monoclinic Ga7P6As [Cm] was studied in RS-DDH, where its theoretical largest energy gap near the Fermi level equals 2.029 eV and its theoretical HOMO-LUMO gap equals 2.029 eV.

Cd substituting for In (site 1 of 2) in trigonal ordered In0.5Ga0.25Al0.25As [P3m1] (1 out of 8) was studied in BEEF-vdW, where its substitution energy equals 0.6 eV.

NbS2F2 [P-1] was studied in rVV10, where its lowest ω_opt(Γ) (< 0 if imaginary) equals 115.4 1/cm.

Within HSE06, an orthorhombic Mo3CoNi2Si3(100) slab [Imm2] (7.4 Å slab) is found to have a D(E) averaged from about 0.2 eV below to about 0.2 eV above E_F of 0.348 states/eV per atom.

Within HSE06, a tetragonal MgLaY(100) slab [I4mm] (9.4 Å slab) is found to have a WF of 2.9 eV.

A neutral Sn vacancy defect (site 2 of 4) in triclinic AuCu5Sn4 [P1] (30-atom supercell, referenced to the pure elements) was studied in PBEsol, where its energy of formation equals -0.1 eV.

Within PBEsol, a neutral Zr vacancy in ZrNbB2 [Amm2] (28-atom cell) is found to have a D(E) averaged from about 0.4 eV below to about 0.4 eV above E_F of 0.475 states/eV per atom.

A slab model of the (100) surface of AuIn8Bi2 (≈8-Å-thick layer with the outermost In substituted by Sn, indices in the ordered crystal's lattice basis) was studied in LDA (remark: doubtful), where its D(E) averaged from about 0.2 eV below to about 0.2 eV above E_F equals 0.696 states/eV per atom.

NiC4N2H8O4 [C2/m] was studied in rVV10 (remark: doubtful), where its theoretical largest energy gap near the Fermi level equals 1.824 eV.

Within vdW-DF2, orthorhombic Zr2NiPdBi2 [Pmm2] (remark: doubtful: it includes the strain energy of another functional's geometry) is found to have a ΔH_mix relative to ZrNiBi (Pmma) and ZrPdBi (Pmma) of 16.32 meV per atom.

A neutral Be vacancy defect (site 2 of 2) in monoclinic Be2ZnTe3 [Cc] (36-site supercell) was studied in r2SCAN+D4 (remark: doubtful: the moment doesn't fit the electron count, so bands are partly filled on this k-mesh), where its M_tot per cell equals 1.222 μB and its maximum local spin moment equals 0.114 μB.

cubic ordered FeCo2Si0.25Ge0.75 [Pm-3m] was studied in PBEsol, where its net spin moment equals 1.3 Bohr magnetons per atom.

Within PET-OMat-S (machine-learned potential), rhombohedral In3Ga3PAs5 [R3] is found to have an E_f of -0.2 eV/atom.

Within PBEsol+DMFT, cubic MoZn3 [Pm-3m] is found to have a theoretical energy band gap of 0.0 eV.

Within r2SCAN, an orthorhombic MgSi2O5(001) slab [Cmcm] (14.4 Å slab) is found to have an E_vac − E_CBM of 3.4 eV.

The (101) surface of TaNb9 [P4/mmm] (6.4 Å film) was studied in AM05 (remark: doubtful: it includes the strain energy of another functional's geometry), where its E_surf equals 2.9 J/m^2.